DFT results

According to r2SCAN+rVV10, tetragonal (P42/nmc) Hf0.5Zr0.5O2 co-doped with 6.25 at.% Al and 6.25 at.% Ta (cation basis) (in-plane lattice fixed to the polar phase's (001) plane at +2% biaxial strain, most stable orientation of this phase, one Hf14Zr14Al2Ta2O64 special quasirandom structure) (remark: the tetragonal cell is distorted, and is tetragonal only on average) has a volume per cation of 34.22 Å³ and a (σ_xx + σ_yy)/2 with z along the plane normal, tensile positive of 4.6 GPa.

At the r2SCAN+rVV10 level, Zr-doped tetragonal HfO2 (P42/nmc, 25% cation substitution) with dopants sequentially filling adjacent cation planes perpendicular to the a axis of the polar phase (Hf24Zr8O64 periodic cell, no epitaxial constraint, relaxed lattice) shows a volume per cation of 33.11 Å³.

At the r2SCAN+rVV10 level, Ca/Zr co-substituted wurtzite AlN with cation-site fractions of 16.7% Ca and 16.7% Zr ((0001) film, biaxial strain ε = -1%, one quasi-random cation arrangement in an Al32Ca8Zr8N48 cell) shows a volume per cation of 24.12 Å³, a c/a ratio of 1.589, an average internal cell parameter u, in units of c of 0.3856 and a (σ_xx + σ_yy)/2 with z along the plane normal, tensile positive of -2.8 GPa.

At the r2SCAN+rVV10 level, Pca2₁ Hf0.5Zr0.5O2 with 6.25% Ce on the cation sites ((111) film, biaxial strain ε = +1%, one quasi-random cation arrangement in a Hf15Zr15Ce2O64 cell) shows a volume per cation of 34.41 Å³, an average polar anion displacement relative to the fluorite structure of 0.271 Å and a (σ_xx + σ_yy)/2 with z along the plane normal, tensile positive of 3.8 GPa.

According to r2SCAN+rVV10, Gd-substituted polar orthorhombic ZrO2 with Gd on 6.25% of cation sites and 1.56% of the O sites vacant to compensate it ((111) film, biaxial strain ε = -2%, one Zr30Gd2O63 quasirandom cell, lowest-lying unconstrained +P to −P path found, 32 f.u.) (remark: the polar phase is strongly distorted; 4f levels left out) has a transition-state cell volume normalised by the number of cation sites of 33.77 Å³ and a computed electronic band gap (at the transition state) of 4.21 eV.

At the r2SCAN+rVV10 level, tetragonal (P42/nmc) Hf0.5Zr0.5O2 with Ga on 12.5% of the cation sites and Ta on 12.5% of the cation sites (stress-free, one quasi-random Hf12Zr12Ga4Ta4O64 cell) shows a volume per cation of 32.97 Å³.

According to r2SCAN+rVV10, Pca2₁ Hf0.5Zr0.5O2 with Sc on 12.5% and Nb on 12.5% of the cation sites (zero stress, single Hf12Zr12Sc4Nb4O64 SQS, lowest-energy unconstrained switching path found, 32 f.u. reversed) has a transition-state cell volume normalised by the number of cation sites of 33.30 Å³ and a computed electronic band gap (at the transition state) of 3.62 eV.

According to r2SCAN+rVV10, B-substituted GaN in the layered hexagonal phase, kept flat, with B at 16.7% cation-site occupancy (lattice-matched in plane to wurtzite (0001), biaxially strained by 0%, one SQS supercell (Ga40B8N48)) has a volume per cation of 21.80 Å³, a c/a ratio of 1.739 and a (σ_xx + σ_yy)/2 with z along the plane normal, tensile positive of -8.2 GPa.

According to r2SCAN+rVV10, Pca2₁ HfO2 with 18.8% Sn on the cation sites (fully relaxed, one Hf26Sn6O64 SQS, uniform switching through the tetragonal P4_2/nmc structure) (remark: the tetragonal structure is distorted) has a transition-state cell volume normalised by the number of cation sites of 33.54 Å³ and a computed electronic band gap (at the transition state) of 4.34 eV.

According to r2SCAN+rVV10, In-doped wurtzite AlN with In on 25% of cation sites (unstressed, disorder represented by a single Al36In12N48 quasirandom cell) has a volume per cation of 22.98 Å³, a c/a ratio of 1.609 and an average internal cell parameter u, in units of c of 0.3805.

At the r2SCAN+rVV10 level, wz-GaN with Hf and compensating vacancies on 12.5% and 4.17% of the cation lattice sites, respectively (stress-free, one Ga40Hf6N48 SQS, homogeneous ferroelectric reversal along the path through the layered-hexagonal nonpolar reference) shows a transition-state cell volume normalised by the number of cation sites of 22.83 Å³, a c/a ratio at the saddle point of 1.401 and a computed electronic band gap (at the transition state) of 1.92 eV.

According to r2SCAN+rVV10, tetragonal (P42/nmc) ZrO2 with La on 12.5% of the cation sites and compensating vacancies on 3.12% of the O sites (clamped to the polar phase's (001) plane at +2% biaxial strain, in its own lowest orientation, one quasi-random Zr28La4O62 cell) (remark: the tetragonal cell is distorted, and is tetragonal only on average) has a volume per cation of 35.99 Å³ and a (σ_xx + σ_yy)/2 with z along the plane normal, tensile positive of 6.4 GPa.